Task: estimate the r2SCAN+rVV10 with HSE06 band edges result for Mg incorporated on the Ga sublattice (Mg_Ga) in GaAl₂Sb₃ (space group Cc) (at the chemical potential limit most favorable to the defect).
Answer: formation energy with the Fermi level at midgap 0.19 eV

Task: estimate the r²SCAN result for a random substitutional alloy of Al₀.₈₆₇B₀.₁₃₃N (space group P6₃mc).
Answer: enthalpy of mixing 112.5 meV/atom, enthalpic interaction parameter 1.946 eV per shared site, density ρ 3.31 g/cm³ and relative excess volume V^E/V_Vegard 0.4 %

Task: estimate the r2SCAN+rVV10 with HSE06 band edges result for a Se-on-Te antisite (Se_Te) in ZnIn₂TeSe₃ (space group P1) (at the chemical potential limit most favorable to the defect).
Answer: energy of formation for net charge 0 with the electron chemical potential at the VBM -0.02 eV

Q: What does DD-RSH-CAM give for a vacancy on the As sublattice (V_As) in ZnSnAsP (space group I2₁2₁2₁)?
A: The (1+/0) CTL above the VBM is 0.46 eV, the (1+/0) CTL below the CBM is 0.75 eV, the (0/1−) CTL above the VBM is 0.71 eV and the (0/1−) CTL below the CBM is 0.51 eV.

Q: What does r²SCAN give for a (120) slab of SrB₂S₄ (space group P2₁/c) (outermost layer 2 S, subsurface SrS)?
A: The surface formation energy is 0.31 J/m^2.

Q: What does r²SCAN give for the (11-20) surface of Ca4PtO6 (space group R-3c) (ending in Ca2O2 over Ca)?
A: The surface formation energy is 0.99 J/m^2.

Q: What does r2SCAN+rVV10 with HSE06 band edges give for a vacancy on the Hg sublattice (V_Hg) in ordered Mg₀.₂Hg₀.₈S (space group I4̄m2) (reduced coordinates (0, 0, 0.2), position 4e) (remark: further charges may be stable)?
A: The E_ZPL (hole capture, initial charge +3) is 0.54 eV and the reorganisation energy λ for hole capture by a centre of charge +3 is 0.99 eV.

Task: estimate the HSE result for a random substitutional alloy of CuIn₀.₉Al₀.₁Te₂ (space group I4̄2d).
Answer: calculated bandgap 1.13 eV

Task: estimate the r²SCAN result for a neutral vacancy on the Si sublattice (V_Si) in BaIr₂Si₂ (space group P2₁/c) (lattice site 4e, (x, y, z) = (0.44, 0.65, 0.69), at the Si-rich chemical potential).
Answer: E_f 3.73 eV

Task: estimate the r²SCAN result for a (100) slab of Ca₂Au (space group Pnma) (outermost layer Ca, subsurface Ca).
Answer: surface formation energy 0.64 J/m^2

Q: What does r2SCAN+rVV10 give for C₁₆H₁₀CdN₆S₂ (space group P1̄)?
A: The overall nucleus-to-nucleus thickness of the 2D sheet is 6.84 angstrom, the center-to-center distance between adjacent layers in the bulk is 5.66 angstrom and the shortest interatomic distance between layers is 2.23 angstrom.

Task: estimate the HSE result for a (0001) slab of BaNi₂V₂O₈ (space group R3̄) (outermost layer a half-occupied layer of Ba, subsurface O, from the bulk band edges).
Answer: ionisation energy 5.85 eV

Task: estimate the r²SCAN result for a (100) slab of Hf₃Zn₃N (space group Fd3̄m) (outermost layer 4 Hf, subsurface Hf and, on the other side, outermost layer Hf, subsurface 2 Zn).
Answer: average surface energy 2.11 J/m^2 and mean direction-averaged surface stress (tensile positive) 1.7 N/m

Task: estimate the r2SCAN+rVV10 result for a (101̄0) slab of KMo₃Te₃ (space group P6₃/m) (outermost layer Te, subsurface K, Te and Mo).
Answer: surface formation energy 0.28 J/m^2

Q: What does r²SCAN give for the (11-20) surface of Al7S10 (space group R32) (ending in S over 2 S, from the bulk band edges)?
A: The E_vac − E_CBM is 3.15 eV.

Task: estimate the r2SCAN+rVV10 with HSE06 band edges result for C incorporated on the O sublattice (C_O) in Te₂SeO₇ (space group Pmn2₁) (site at 0 0.66 0.56, multiplicity 2, Wyckoff letter a) (remark: further charges may be stable).
Answer: zero-phonon line (ZPL) for electron capture at q = +2 2.54 eV, reorganisation energy λ for electron capture by a centre of charge +2 1.25 eV, average vibrational quantum for electron capture by a centre of charge +2 61 meV, Huang–Rhys factor (lower bound) for electron capture in the +2 charge state 20.6, classical barrier for nonradiative electron capture in the +2 charge state 0.34 eV and emission peak energy for radiative electron capture in charge state +2 1.30 eV